Calculated properties

According to transition-state theory on rev-vdW-DF2//r2SCAN+rVV10, the reaction Hf(NMe2)4 → C8H23HfN4* + H* (by C-H scission; Hf(NMe2)4 = tetrakis(dimethylamido)hafnium) at a full inhibitor layer of butanethiol (bound by BuSH → C4H9S* + H*; 4.4 per nm²) on bare Pnma-NiSi(010) (b < a, c) (1.13 nm² cell, gas at 10 Pa) (remark: not checked against measurements; a product has no bond to the surface, and might desorb; the slab has a lower form; with estimated vibrations) has a log10 of the rate constant of the reverse reaction in s⁻¹ at 250 °C of 4.0.
At the transition-state theory on r2SCAN+rVV10 level, the reaction Mo(NMe2)3* + H2 → MoH(NMe2)2* + HNMe2 on β-Si3N4(0001) with 6.0 OH and 6.0 NH per nm², carrying the product of O-H* + Mo(NMe2)4 → O-Mo(NMe2)3* + HNMe2 (1.50 nm² cell, gas at 10 Pa) (remark: not checked against measurements; the precursor's own reaction is doubtful; the slab has a lower form) shows a log10 of the rate constant of the reverse reaction in s⁻¹ at 250 °C of 7.6 and a log10 of the reaction probability at 250 °C of -13.2.
At the transition-state theory on HSE06-D3(BJ)//r2SCAN+rVV10 level, the reaction [C2H5O]* + MoCl5 → Cl* + [C2H5O]MoCl4 at a full inhibitor layer of ethanol (bound by EtOH + OH* → C2H5O* + H2O; 4.7 per nm²), less one molecule per cell, on amorphous Ta2O5 film surface with an areal OH density of 4.7/nm² (1.27 nm² cell, gas at 10 Pa) (remark: not checked against measurements; from a constrained structure, not a true saddle; in the adsorbed product the ligand only bridges to the surface; one patch of a glass that a learned potential made; the slab has a lower form; the top may be a constrained point on the way into the layer; with estimated vibrations) shows a log10 of the rate constant of the reverse reaction in s⁻¹ at 400 °C of 4.7.
At the transition-state theory on rev-vdW-DF2//r2SCAN+rVV10 level, the reaction C3H9Si* → CH3* + C2H6Si* at a full inhibitor layer of (dimethylamino)trimethylsilane (bound by SiMe3(NMe2) → SiC3H9* + C2H6N*; 1.1 per nm²) on Ru(0001) with a (2×2) overlayer of 0.25 ML O in hcp hollow sites (1.76 nm² cell) (remark: r2SCAN+rVV10 missed its lab check on layers' densities and losses; the products may lie far above their lowest places; with estimated vibrations) shows a log10 of the rate constant of the reverse reaction in s⁻¹ at 250 °C of 11.4.
At the transition-state theory on r2SCAN+rVV10 level, the reaction [C5H8N]* + Ru(tmm)(CO)3 → [C5H8N]Ru(tmm)(CO)2* + CO (Ru(tmm)(CO)3 = tricarbonyl(trimethylenemethane)ruthenium) at a full inhibitor layer of pentanenitrile (bound by BuCN → C5H8N* + ½ H2; 2.8 per nm²) on clean (100) surface of TiN (1.78 nm² cell, gas at 10 Pa) (remark: not checked against measurements; with estimated vibrations) shows a log10 of the rate constant of the reverse reaction in s⁻¹ at 250 °C of 10.0 and a log10 of the reaction probability at 250 °C of -16.3.
According to transition-state theory on r2SCAN+rVV10, the reaction C5H14NSi* → CH2* + C4H12NSi* at a full inhibitor layer of (dimethylamino)trimethylsilane (bound by SiMe3(NMe2) → SiC5H14N* + ½ H2; 1.9 per nm²) on bare Cu(110) slab (1.08 nm² cell) (remark: this method missed its lab check on layers' densities and losses; the products may lie far above their lowest places; the saddle may be that of another motion; with estimated vibrations) has a log10 of the rate constant of the reverse reaction in s⁻¹ at 250 °C of 10.9.
According to transition-state theory on optB88-vdW//r2SCAN+rVV10, the reaction [C4H9S]* + Si(NCO)4 → NCO* + [C4H9S]Si(NCO)3 at a full inhibitor layer of butanethiol (bound by BuSH → C4H9S* + ½ H2; 5.9 per nm²) on bare Mo(110) slab (1.54 nm² cell, gas at 10 Pa) (remark: not checked against measurements; from a constrained structure, not a true saddle; the top may be a constrained point on the way into the layer; with estimated vibrations) has a log10 of the rate constant of the reverse reaction in s⁻¹ at 250 °C of 3.6 and a log10 of the reaction probability at 250 °C of -30.3.
According to transition-state theory on r2SCAN+rVV10, the reaction C4H9S* → C4H9* + S* at a full inhibitor layer of butanethiol (bound by BuSH → C4H9S* + ½ H2; 6.1 per nm²) on bare W(110) slab (1.48 nm² cell) (remark: this method missed its lab check on layers' densities and losses; the products may lie far above their lowest places; with estimated vibrations) has a log10 of the rate constant of the reverse reaction in s⁻¹ at 250 °C of 4.8.
At the transition-state theory on rev-vdW-DF2//r2SCAN+rVV10 level, the reaction O-H* + MoCl5 → O-MoCl4* + HCl at a full inhibitor layer of acetylacetone (enol) (bound by Hacac + OH* → C5H7O2* + H2O; 3.3 per nm²) on amorphous HfO2 film surface with an areal OH density of 6.7/nm² (1.19 nm² cell, gas at 10 Pa) (remark: not checked against measurements; a product has no bond to the surface, and might desorb; a surface atom is drawn up, over an unknown barrier; from a constrained structure, not a true saddle; one patch of a glass that a learned potential made; with estimated vibrations) shows a log10 of the rate constant of the reverse reaction in s⁻¹ at 400 °C of 3.4.
At the transition-state theory on rev-vdW-DF2//r2SCAN+rVV10 level, the reaction O-H* + Cu(hfac)2 → O-Cu(hfac)* + Hhfac (Cu(hfac)2 = bis(hexafluoroacetylacetonato)copper) at a full inhibitor layer of (dimethylamino)trimethylsilane (bound by SiMe3(NMe2) + H* → SiC3H9* + C2H7N; 2.8 per nm²) on amorphous SiO2 film surface with an areal OH density of 4.1/nm² (1.45 nm² cell, gas at 10 Pa) (remark: not checked against measurements; one patch of a glass that a learned potential made; the slab has a lower form; with estimated vibrations) shows a log10 of the rate constant of the reverse reaction in s⁻¹ at 250 °C of 11.5 and a log10 of the reaction probability at 250 °C of -22.1.
At the transition-state theory on r2SCAN+rVV10 level, the reaction O-[C4H12NSi]* + WCl5 → O-WCl4* + [C4H12NSi]Cl at a full inhibitor layer of bis(dimethylamino)dimethylsilane (bound by SiMe2(NMe2)2 + H* → SiC4H12N* + C2H7N; 1.8 per nm²) on amorphous Al2O3 film surface with an areal OH density of 7.2/nm² (1.11 nm² cell, gas at 10 Pa) (remark: not checked against measurements; from a constrained structure, not a true saddle; one patch of a glass that a learned potential made; the slab has a lower form; the true top may be higher; with estimated vibrations) shows a log10 of the rate constant of the reverse reaction in s⁻¹ at 400 °C of 7.9 and a log10 of the reaction probability at 400 °C of -1.6.
At the transition-state theory on optB88-vdW//r2SCAN+rVV10 level, the reaction Si-H* + MoOCl4 → Si-MoOCl3* + HCl on Si(110) slab with one H adsorbed on each Si atom of the top layer (1.25 nm² cell, gas at 10 Pa) (remark: r2SCAN+rVV10 missed its lab check on sticking probabilities; a lower path may exist; a spin crossing wasn't calculated; its electronic state is in doubt) shows a log10 of the rate constant of the reverse reaction in s⁻¹ at 250 °C of 9.5 and a log10 of the reaction probability at 250 °C of -9.8.
At the transition-state theory on optB88-vdW//r2SCAN+rVV10 level, the reaction Ru(tmm)(CO)3 → C7H5O3Ru* + H* (by C-H scission, and then H2O leaves to the gas; Ru(tmm)(CO)3 = tricarbonyl(trimethylenemethane)ruthenium) at a full inhibitor layer of aniline (bound by aniline + OH* → C6H6N* + H2O; 3.6 per nm²) on wurtzite-type CoO(0001) surface with a bridging OH coverage of 5.7 nm⁻² (model of the native oxide of Co) (1.40 nm² cell, gas at 10 Pa) (remark: not checked against measurements; an upper limit; from a constrained structure, not a true saddle; other bonds change too; this method nearly closes the oxide's gap; with estimated vibrations) shows a log10 of the rate constant of the reverse reaction in s⁻¹ at 250 °C of 8.9.
According to transition-state theory on rev-vdW-DF2//r2SCAN+rVV10, the reaction [C2H3O2]* + HfCl4 → Cl* + [C2H3O2]HfCl3* at a full inhibitor layer of acetic acid (bound by AcOH → C2H3O2* + ½ H2; 5.2 per nm²) on distorted bare cubic TaN(100) surface (1.54 nm² cell, gas at 10 Pa) (remark: not checked against measurements; in the adsorbed product the ligand only bridges to the surface; the ideal slab's distortion is peculiar to this cell; with estimated vibrations) has a log10 of the rate constant of the reverse reaction in s⁻¹ at 250 °C of -0.1.